[RPBE//rev-vdW-DF2] MoOCl3 adsorbed on Mo(110) precovered with 3.6 C2H5 per nm², 1.12 nm² cell (remark: the same calculation in rev-vdW-DF2 missed its lab check on clean surfaces; it may split as it lands): energy of adsorption (negative = exothermic) = -2.04 eV
[HISS + transition-state theory with a kT/h prefactor] Si dangling-bond defect with mixed Si2O back-bonding near the Si(001)-SiO2 interface (model 3), 0.7 Å into the Si from interface 2, total charge +1, reaction: Si-H + H in a bond of the channel → bare Si + H2 (remark: one path at one site in one model; the H2 is bound to the site; the same calculation in HSE06 missed its lab check): decadic logarithm of the forward rate constant in 1/s, corrected for zero-point energy, at 125 °C = -2.4, decadic logarithm of the forward rate constant in 1/s, corrected for zero-point energy, at 400 °C = 4.1, log10 of the ZPE-corrected reverse rate constant in s⁻¹ at 125 °C = 3.1, log10 of the ZPE-corrected reverse rate constant in s⁻¹ at 400 °C = 7.4
[harmonic transition-state theory on rev-vdW-DF2] reaction Cu(P(CH3)3)(Cp)* → Cu(Cp)* + P(CH3)3* on Al-terminated θ-CuAl2(001) precovered with 6.0 C2H5 per nm², 1.83 nm² cell (remark: this method missed its lab check on clean surfaces' barriers; the surface itself rearranges; the layer rearranges into a higher form than its reference, and a lower one may exist; the search may have missed a lower arrangement of the layer; getting through the layer probably has a higher barrier; may be too fast, as any rise to the separated fragments isn't counted): log10 of the reactive sticking coefficient at 300 °C, neglecting site blocking by the layer = -17.5
[RPBE ΔSCF on r2SCAN+rVV10 geometries] Ru(0001)-p(2×2)-O (θ = 1/4, hcp sites), O atom (bonded to C and Hf, and to Ru of the surface) of intact adsorbed Hf(MeCp)2Me(OMe), coverage 0.57 per nm² (remark: its lab check passed, but had no case like this; at best metastable, as a reacted form is lower): E_B(O 1s) (E_F = 0, calibrated to one experimental line) = 530.68 eV
[HSE06 ΔSCF on r2SCAN geometries] alpha-GaN, Sc–H defect pair (Sc_Ga–H_i), charge +1, atom: Sc with 4 N at 2.04 to 2.15 Å, part of the defect (remark: such values missed their lab check, which had only other elements): Sc 2p BE shift referenced to the scandium-on-gallium defect with charge 0 = 1.06 eV
[r2SCAN+rVV10] α-cristobalite SiO2(101) surface with 4.9 single silanol groups per nm², band of the Si-O stretch of OH bonded to Hf and Si (one mode per cell) at the reacting site after the step O-HfBr3* + H → O-HfBr2* + HBr (earlier: HfBr4 binds at O-H and loses Br as HBr), 1.6 nm² cell (remark: the product may have lower forms): d_avg of the bonds involved in the stretching mode = 1.679 angstrom, interatomic force constant along the bond axis, from the Cartesian Hessian = 18.1 eV/Å²
[HSE06 ΔSCF on r2SCAN geometries] a-Ga2O3, Ga atom (with a share of the trapped electrons; neighbours O at 1.86, 1.94, 1.98 and 2.26 Å; nearest metal Ga at 2.53 Å; 1.81 Å from the defect) at an O vacancy with one H 3.0 Å away (charge -1; as H on metal; the missing O was bonded to 3 Ga; the metals nearest to the vacant site are Ga at 1.5 Å, Ga at 1.8 Å, Ga at 2.3 Å, Ga at 3.2 Å and Ga at 3.5 Å) (remark: not checked against measurements; a learned potential made the glass; metals trap two of the electrons; without the cell's charged background, about 0.2 eV higher per unit of positive charge): ΔE_B(Ga 2p) with respect to the pristine-film Ga average = -0.32 eV
[binary-encounter-Bethe (BEB) theory on G0W0 levels//ωB97X-D3(BJ)] gaseous Zr(O)H2, name: dihydridooxozirconium (remark: not checked against measurements): Maxwellian-averaged ionization rate coefficient at an electron temperature of 2 eV = 2.8e-16 m³/s, Maxwellian-averaged ionization rate coefficient at an electron temperature of 3 eV = 2.3e-15 m³/s, Maxwellian-averaged ionization rate coefficient at an electron temperature of 5 eV = 1.4e-14 m³/s, Maxwellian-averaged ionization rate coefficient at an electron temperature of 10 eV = 6.3e-14 m³/s
[PBEsol on rescaled r2SCAN geometries] Cu in Fm-3m, Ni_Cu + H_i defect complex, 108-site supercell (remark: not checked against measurements): binding energy of the lowest-energy configuration found (positive = attractive) = 0.179 eV
[HSE06 on r2SCAN geometries] a-In-Ga-O (cation ratio In:Ga = 1:2), O atom (bonded to 1 In and 2 Ga at 1.82 to 2.12 Å), defect-free, quenched sample 3 (remark: such values missed their lab check; a learned potential made the glass): ¹⁷O NMR quadrupolar coupling parameter C_Q = 4.17 MHz
[r²SCAN] hexagonal La2O3 in P-3m1, Al interstitial (Al_i) (remark: may be far off, from a poor partition): Bader charge of the Al atom in charge state 0 = 1.43 e, Bader charge of the Al atom in charge state -1 = 1.42 e
[RPBE on r2SCAN geometries] Ru2Al3 in I4/mmm, Bi-on-Al substitution, lowest-energy inequivalent site, rich limits bounded by the elemental phases or spontaneous vacancy formation, competing compounds not considered (remark: not checked against measurements): solution energy of Bi under Ru-rich conditions, relative to bulk Bi = 1.81 eV, solution energy of Bi under Al-rich conditions, relative to bulk Bi = 2.93 eV
[LAK on r2SCAN geometries] amorphous oxide with a metal composition of In:Ga:Zn = 5:1:6, In atom (neighbours O at 2.09 and 2.14 Å; H at 2.02 Å; nearest metal Zn at 3.24 Å; 1.59 Å from the defect) with the most spin in its sphere at an O vacancy holding one H (charge 0; as H on metal; the missing O was bonded to 2 In and 2 Zn; nearest metals In at 1.6 Å, In at 2.1 Å, Zn at 2.3 Å, Zn at 3.1 Å and Zn at 3.5 Å) (remark: not checked against measurements; a learned potential made the glass; it may ionize in a larger cell; the isotropic part lacks core polarization; this form is never the stable one in HSE06): ¹¹⁵In Fermi contact hyperfine coupling = 7740 MHz, ¹¹⁵In HFCC (smallest-magnitude principal component) = 7640 MHz, middle eigenvalue of the In-115 hyperfine matrix (ordered by magnitude) = 7644 MHz, principal ¹¹⁵In hyperfine coupling constant of greatest magnitude = 7936 MHz
[DD-r2SCAN] polar orthorhombic HfO2 in Pca2_1, Sr–Ti defect pair (SrHf–TiHf), in its lowest form at each charge (remark: the pair may not be bound; not checked against measurements): ε(-4/-3) − E_v = 6.09 eV, pressure coefficient of the (-3/-4) charge transition level with respect to the valence band edge = 28 meV/GPa, rate of change with pressure of E_C − E_T for the (-3/-4) level = -17 meV/GPa
[PBEsol on HSE06 geometries] a-SiO2/β-Ga2O3(-201), interstitial H (charge +1; 0.3 Å into the β-Ga2O3 from the interface; nearest its centre are H at 0.0 Å, O at 1.0 Å and Ga at 2.6 Å) in a stack (remark: atoms' shifts narrowly missed their lab check; one small model of the interface; a lower structure may be missing): defect-induced O 1s BE shift in the initial-state approximation (one atom, 3.1 Å from the defect center) = 0.45 eV, initial-state O 1s core-level shift (CLS) in binding energy due to the defect for a single atom at 3.2 Å from its centre (lower in value of 2 inequivalent sites there) = 0.39 eV, defect-induced O 1s core-level binding energy shift (initial-state approximation, single atom at 3.2 Å from the defect centre, higher-valued of 2 groups there) = 0.50 eV, mean initial-state O 1s core-electron binding energy shift (ΔCEBE) induced by the defect on 2 atoms lying 3.4 Å from its centre = 0.69 eV, defect-induced Si 2p BE shift in the initial-state approximation (one atom, 3.4 Å from the defect center) = 0.38 eV, defect-induced O 1s BE shift in the initial-state approximation (one atom, 3.5 Å from the defect center) = 0.72 eV
[HSE06 on r2SCAN geometries] a-In-Zn-O (cation ratio In:Zn = 1:3), Zn atom (bonded to 4 O; 3.76 Å from the defect) at interstitial H (charge +1; as a hydroxyl; nearest metals Zn at 2.2 Å, Zn at 2.3 Å, Zn at 2.5 Å, Zn at 2.7 Å and Zn at 2.7 Å) (remark: such values missed their lab check; a learned potential made the glass): C_Q(⁶⁷Zn) = 18.4 MHz
[PBE0-D3(BJ)//ωB97X-D3(BJ)] ligand redistribution SiHCl3(g) + BBr3(g) → SiBrCl3(g) + BHBr2(g) (remark: not checked against measurements): enthalpy barrier at 298 K with respect to the free reactants on the singlet potential energy surface = 88.1 kJ mol⁻¹
[r²SCAN] Si-for-Ta substitution in amorphous TaB2, mean over sites (remark: a learned potential made the glass): QTAIM charge of Si = 1.15 e, Bader atomic volume of Si = 10.1 Å3, m_Si = 0 μ_B, shortest interatomic distance from Si = 2.03 angstrom
[HSE06 ΔSCF on r2SCAN geometries] amorphous oxide with a metal composition of In:Ga:Zn = 2:1:2, In atom (with a share of the trapped electrons; neighbours O at 2.12, 2.22 and 2.29 Å; nearest metal Ga at 2.73 Å; 1.62 Å from the defect) at an O vacancy holding one H (charge -1; as H on metal; the missing O was bonded to 2 In and 1 Ga; nearest metals Ga at 1.6 Å, In at 1.6 Å, In at 2.8 Å, Ga at 3.2 Å and Zn at 3.5 Å) (remark: not checked against measurements; a learned potential made the glass; it may ionize in a larger cell; metals trap two of the electrons, and in HSE06 such forms are almost never as stable as charge +1; without the cell's charged background, about 0.2 eV higher per unit of positive charge): ΔE_B(In 3d) with respect to the pristine-film In average = -0.32 eV
[r²SCAN] AlN in P6_3mc, Be substituting for Al at an a-type threading edge dislocation (TED), Burgers vector 1/3⟨11-20⟩, line along [0001], glide plane (1-100), core structure: 4 ring, one defect per 10.0 Å of line (remark: not checked against measurements): charge transition level ε(0/-1) at the dislocation core, relative to the bulk VBM = 1.07 eV, charge transition level ε(0/-1) in the bulk, relative to the VBM = 0.51 eV
[rev-vdW-DF2] Ge(111), with one H on each top Ge atom, ordered monolayer of the alkene C6H12 (Ge-H* + R-CH=CH2 → Ge-CH2CH2R*, R = butyl), 4.81 molecules per nm², 2 per cell (remark: this kind of calculation missed its lab check; such tilts were far too large): average chain tilt angle with respect to the surface normal = 39.5 degrees
[r2SCAN on r2SCAN+rVV10 geometries] fluorinated wurtzite ZnO(10-10), with 11.9 F per nm², Cl atom (bonded to 2 Zn of the surface) of reacted SiMe3Cl (split into C3H9Si (on F) and Cl (on Zn)), coverage 0.75 per nm² (remark: the surface is metastable, as it has a lower form; other products may be lower): ground-state QTAIM charge of Cl = -0.60 e, Cl Bader charge (core-hole state, incl. hole charge) = 0.07 e, Bader electrons gained by the adsorbate upon core-hole creation (overestimates the charge transfer) = 0.29
[HSE06 + one-dimensional multiphonon theory] 4H-SiC in P6_3mc, Si–vacancy defect pair (SiC–VC), on the hexagonal site of C and the quasi-cubic site of C, net spin 1 μB at charge +1 and 0 μB at charge 0, in a metastable form at charge +1 (remark: from an extrapolated curve; such values missed their lab check badly, and real capture can be far faster): direct multiphonon-emission cross section for valence-band hole capture at room temperature, q = 0 = 7.6e-17 cm², direct multiphonon-emission cross section for valence-band hole capture at 150 K, q = 0 = 6e-17 cm², direct multiphonon-emission cross section for valence-band hole capture at 450 K, q = 0 = 1.2e-16 cm², hole capture coefficient C_p at room temperature by direct multiphonon capture, initial charge state 0 = 6.9e-10 cm³/s, activation energy of the hole capture cross section near 300 K for charge state 0 = 0.02 eV
[DD-PBE0 on HSE06 geometries] tetragonal rutile SnO2, Ni replacing Sn (NiSn), charge -2, spin 1, about D2h symmetry, nucleus: Ni with 6 O at 2.08 to 2.09 Å, part of the defect and with the most spin (remark: not checked against measurements): C_Q(⁶¹Ni) = -3.98 MHz
[DD-r2SCAN] beta-Si3N4, B–C defect pair (BSi–CN), on the N site with 3 Si neighbours at a mean 1.73 Å, net spin 1 μB at charge +1 and 0 μB at charge 0 (remark: such values missed their lab check): effective phonon energy ħΩ in charge state +1, along the +1/0 configuration coordinate = 53 meV, structural relaxation energy of the q = 0 state from the atomic positions of the q = +1 state = 1.61 eV, mean number of phonons emitted (Huang–Rhys factor) on relaxing in charge state 0 from the charge +1 geometry = 21, effective phonon energy ħΩ in charge state 0, along the +1/0 configuration coordinate = 71 meV, spectral width of the emission at T = 0 K (e⁻ capture, initial q = +1) = 0.49 eV
[HSE06 ΔSCF on r2SCAN+rVV10 geometries] buckled-dimer Si0.5Ge0.5(100)p(2×2) surface without adsorbates, surface Ge atom (bonded to Si and Ge, and to F and N of the adsorbate; 0.4 Å below the adsorbate-free surface's top heavy atom) beside reacted NF3 (split into FN (on Ge and Si), F (on Si) and F (on Ge)), coverage 0.82 per nm² (remark: one random arrangement of the alloy; a 3p hole stands in for the 3d one; other products may be lower): E_B(Ge 3d5/2) (adsorbate-free surface E_vac = 0, calibrated to one experimental line) = 35.30 eV, XPS chemical shift of Ge 3d5/2 from the substrate component = 1.36 eV
[LC-ωPBE-D3(BJ)/SMD//B3LYP-D4 with no outer waters] aqueous conversion of [Mg(C2O4)(OH)(H2O)3]⁻ (octahedral, singlet, ligand bound by 2 carboxyl O) to [Mg(C2O4)(OH)(H2O)]⁻ (tetrahedral, singlet, ligand bound by 2 carboxyl O), balanced by liquid water; ligand, in any protonation state: oxalate (remark: not checked against measurements): ΔG° at 25 °C = 4.8 kJ mol⁻¹
[ωB97M-V/SMD//B3LYP-D4] aqueous-phase scission of the silicon–oxygen bond in Si(OSiH3)(OH)2-OSiH3 (a molecular model for SiO2) by the OH⁻ ion, 6 further explicit waters, etchant at 1 mol/L, associative path (remark: this method missed its lab check; the change with temperature is unreliable): overall free-energy barrier ΔG‡ (80 °C, largest climb from the reactants or any earlier minimum) = 67.7 kJ mol⁻¹, log₁₀(k_TST/s⁻¹) per bond (80 °C, [etchant] = 1 M) = 2.9
[HSE06 on r2SCAN geometries] amorphous In-Ga oxide (In:Ga = 2:1), O atom (bonded to 3 In; 3.00 Å from the defect) at interstitial H (charge +1; as a hydroxyl; nearest metals In at 2.6 Å, Ga at 2.6 Å, In at 2.7 Å, In at 2.8 Å and In at 3.5 Å) (remark: such values missed their lab check; a learned potential made the glass): ¹⁷O NMR quadrupolar coupling parameter C_Q = 2.82 MHz
[r²SCAN] Nb4N3 in I4/mmm, Ga replacing N (GaN), the lowest of the inequivalent sites: q_Bader(Ga) = -1.11 e, Ga site moment, m(Ga) = 0 μ_B, trace of the relaxation volume tensor = 13.3 Å3, shortest Ga-Nb interatomic distance = 2.41 angstrom, shortest Ga-N interatomic distance = 3.12 angstrom
[harmonic transition-state theory on r2SCAN+rVV10//rev-vdW-DF2] adsorbed Ir(acac)(CO)2 → adsorbed Ir(CO)2 + adsorbed acac on Ir(211) pre-covered by CH3 at 6.6 nm⁻², 1.82 nm² cell, acac: acetylacetonate (remark: the same calculation in rev-vdW-DF2 missed its lab check on clean surfaces' barriers; may be too fast, as any rise to the separated fragments isn't counted): log₁₀ of the forward rate constant k_f (s⁻¹) at 200 °C = 10.1, log₁₀ of the forward rate constant k_f (s⁻¹) at 300 °C = 10.7, log₁₀ of the forward rate constant k_f (s⁻¹) at 400 °C = 11.1, log10 of the reactive sticking coefficient at 300 °C, neglecting site blocking by the layer = 0.0
[r²SCAN] a-Ga-Zn-O (cation ratio Ga:Zn = 1:1), Ga atom (bonded to 4 O; 3.55 Å from the defect) at an O vacancy with one H 3.9 Å away (charge -1; as H on metal; the missing O was bonded to 3 Ga; the metals nearest to the vacant site are Ga at 1.3 Å, Ga at 1.5 Å, Zn at 1.8 Å, Zn at 3.2 Å and Zn at 3.3 Å) (remark: such values missed their lab check; a learned potential made the glass; metals trap two of the electrons): NQCC C_Q for Ga-71 = 16.3 MHz, electric-field-gradient (EFG) asymmetry η = 0.22